Simulation summary

HISS gives a non-defective Al–Sn bond near the interface of amorphous Al₂O₃ on the SnO(001) surface (0.7 Å into the SnO from interface 1, total charge 0, reaction: Al-Sn + HF → Al-F + H-Sn) (remark: one path at one site in one model; may include a change elsewhere in the stack; the end differs between HSE06 and r2SCAN; not checked against measurements) a reaction energy ΔE_r (E_FS − E_IS) of -0.26 eV.
DFT-r2SCAN predicts that a near-interface Ga dangling bond with three N back-bonds at SiO₂/GaN(11̄00) (0.7 Å into the GaN from interface 2, total charge 0, reaction: Ga• + HF → Ga-F + H) (remark: one path at one site in one model; an end point may not be fully relaxed; not checked against measurements) has a reaction energy ΔE_r (E_FS − E_IS) of 0.78 eV.
HISS predicts that oxygen vacancy near the GeO₂/Ge(001) interface (0.6 Å into the amorphous GeO2 from interface 1, total charge 0, reaction: among the atoms of Ge-Ge + HCl, a step that breaks Ge-Ge and O-H and forms Ge-Cl, Ge-O, Ge-H and Ge-O) (remark: one path at one site in one model; may include a change elsewhere in the stack; not checked against measurements) has a reaction energy ΔE_r (E_FS − E_IS) of -1.89 eV.